DFT results

Ba4SiGe7 in R3 | HSE06 hybrid DFT | excess enthalpy over a mechanical mixture of P4332 BaSi2 and P4332 BaGe2: 2.062 meV/atom
LiSc2NbO6 in R3, Pb substituting for Li, 1 in 4 | PBEsol+DMFT | largest paramagnetic-state d-shell local moment at long times: 0.702 μ_B | largest instantaneous d-electron local moment: 1.462 μ_B
RuPt4Cu2Al in P4/mmm, no. 123, Al_Cu^0 (next to 4 Al and 8 Pt), 32-atom cell | DFT (PBEsol) | average DOS within approximately ±0.4 eV of the Fermi level: 0.922 states/eV per atom
V2Pd2AgAu in C2, no. 5 | r2SCAN meta-GGA (remark: doubtful: it includes the strain energy of another functional's geometry) | excess enthalpy over a mechanical mixture of C2/c VPdAu and C2/c VPdAg: -77.27 meV/atom
Mg5In2Ga in I4/mmm, no. 139, (100) surface plane, 4.5 Å film | HSE06 hybrid DFT | calculated bandgap: 0.0 eV
Mn2IrCo2NiGa2 in P-4m2, no. 115, Cu_Co (site 1 of 2), 1 in 8 | DFT (PBEsol) | energy of substitution: 0.5 eV
Ru3Pt5Al8 in Pm-3m | LAK | average volume per atom: 14 Å3/atom
SrIrBN in P4/nmm, (100) surface, 5.6 Å film | r2SCAN+SOC | vacuum work function: 3.6 eV
Sc3Pd7 in C2/m, no. 12, (100) surface plane, 21.1 Å film | r2SCAN meta-GGA | surface energy: 1.5 J m⁻²
WMoS3Se in P-3m1, no. 164, As_Se, 1 in 6 | r2SCAN+D3(BJ)-ATM (remark: doubtful) | net spin magnetic moment per cell: 0.309 μ_B | largest local magnetic moment (spin contribution): 0.059 μ_B
TaNb7As3P5 in C2, no. 5, Va_P^0 (site 3 of 3), 32-atom cell, from the pure elements | HSE06 hybrid DFT (remark: doubtful: it includes the strain energy of another functional's geometry) | formation enthalpy: 5.0 eV
Ta4W5 in P-3m1, no. 164, (10-10) surface plane, 15.7 Å film | r2SCAN meta-GGA | calculated bandgap: 0.0 eV
tin sesquiselenide in Pnma, no. 62, (010) surface plane, 8.0 Å film | SevenNet-l3i5 (machine-learned potential) | surface energy: 0.1 J m⁻²
Au8Ag3In2 in Cmmm, Al substituting for In, 1 in 4 | r2SCAN+SOC | average DOS within approximately ±0.4 eV of the Fermi level: 0.308 states/eV per atom
ditantalum pentoxide in Pmmn, no. 59, C_O (site 3 of 3), 5% C | r2SCAN meta-GGA (remark: doubtful) | calculated maximum gap around the Fermi energy: 0.799 eV | calculated gap between the highest occupied and lowest unoccupied levels: 0.799 eV [measured: undoped Ta2O5 (phase not stated): band gap = 4.2 eV (300 K)]
In6P2As3Sb in P1, no. 1, Va_P^0 (site 2 of 2), 24-atom cell | r2SCAN meta-GGA | mean outward displacement of first-shell atoms from the defect site: -0.081 angstrom | largest atomic shift in the host crystal: 0.593 angstrom
Ca2GeS4 in Fddd | DFT (PBEsol) | average volume per atom: 24 Å3/atom
Pt10GeSi4 in C2/m, no. 12, (100) surface plane, 10.2 Å film | r2SCAN meta-GGA | vacuum work function: 5.3 eV
arsenopyrite-type FeAsTe, (010) surface plane, 6.0 Å film | DFT (PBEsol) (remark: doubtful: the gap is so narrow that the bands may be crossed or inverted) | calculated bandgap: 0.0 eV
Fe2NiGa in P4/mmm, no. 123, Va_Ga^0, 32-atom cell | DFT (PBEsol) | mean outward displacement of first-shell atoms from the defect site: -0.050 angstrom | largest atomic shift in the host crystal: 0.052 angstrom
Sc4SiPS2 in I-4m2, no. 119, (100) surface plane, 10.5 Å film | r2SCAN meta-GGA | surface energy: 0.8 J m⁻²
KGeF2Cl in P21/m, no. 11, (010) surface plane, 11.7 Å film | r2SCAN+D3(BJ) | IP: 6.3 eV
CdZn3Te4 in P1, no. 1, Va_Zn^0 (site 1 of 3), 32-atom cell | HSE06 hybrid DFT | calculated maximum gap around the Fermi energy: 1.985 eV | calculated gap between the highest occupied and lowest unoccupied levels: 0.000 eV
TlCuSe in P4/nmm, no. 129 | rev-vdW-DF2 | average volume per atom: 23 Å3/atom